First-principles data

Formula  Space group  Case  Functional  Remark  Highest phonon wavenumber at q = 0 (without LO–TO splitting) [cm^-1]
ordered In<sub>0.2</sub>Ga<sub>0.8</sub>P<sub>0.6</sub>Sb<sub>0.4</sub>  R3m  under biaxial strain of -1.5% in the (0001) plane  PET-OMAD-S+D3(BJ) (machine-learned potential)  without LO-TO splitting  370